1. TaNbO5 [C2/m]: r2SCAN average distance between Ta and its 6 nearest neighbours 1.989 angstrom
2. TaTi5C4Si2 [P3m1], substitutional Ga impurity at the Si site (Ga(Si)) (12-fold site), doped with 16.7% gallium: r2SCAN lattice parameter along the a axis 3.078 angstrom, c 17.86 angstrom, average distance from the impurity site to the 12 nearest atoms 2.910 angstrom, relative change in mean atomic volume 0.599 %
3. CsRbCd2Br6 [Fm-3m]: AM05 (remark: doubtful: the cell and its end members may not have kept one structure) mixing enthalpy with respect to Pm-3m CsCdBr3 and Pm-3m RbCdBr3 0.200 meV atom⁻¹
4. Al3P2As [P3m1], (11-20) surface, 9.8 Å film: HSE06@PBE calculated smallest valence-to-conduction band gap at the same k-point 1.738 eV
5. FeTeSe [Pmn2_1], neutral Fe-site vacancy (V(Fe)), calculated in a cell of 24 atoms: PBE (remark: doubtful: the moment doesn't fit the electron count, so bands are partly filled on this k-mesh) total magnetic moment per cell 1.365 μ_B, largest atomic spin magnetic moment 0.325 μ_B
6. MoWS3Se [P3m1], neutral Mo-site vacancy (V(Mo)) (next to 6 S), calculated in a cell of 36 atoms: r2SCAN+rVV10 (remark: doubtful: the moment doesn't fit the electron count, so bands are partly filled on this k-mesh) total magnetic moment per cell 1.36 μ_B, largest atomic spin magnetic moment 0.153 μ_B
7. InGa2Se3 [Cm], sheet, 2 layers: LDA calculated smallest valence-to-conduction band gap at the same k-point 1.153 eV
8. YScN2, (110) film, about 10 Å thick ({100} on the underlying cubic axes), with Al for the outermost Y: HSE06 calculated smallest valence-to-conduction band gap at the same k-point 1.456 eV
9. zinc-blende ZnSe [F-43m], neutral Zn vacancy, 32-atom cell, Se-rich: LDA (remark: doubtful: it includes the strain energy of another functional's geometry) E_form 2.20 eV
10. InGaAl2O6 [R3]: vdW-DF-cx mixing enthalpy with respect to R32 InAlO3 and R32 GaAlO3 2.888 meV atom⁻¹
11. NiPt [P-6m2], (11-20)-oriented surface, 9.4-Å-thick slab: PBEsol density of states within about 0.2 eV of the Fermi energy 1.610 states/eV per atom, electron spin polarization in an energy window around E_F -59.56 %, largest atomic spin magnetic moment 0.813 μ_B
12. Sc3Al2N5 [Immm], (010) surface, 6.6 Å film: r2SCAN ionization potential (IP) 4.04 eV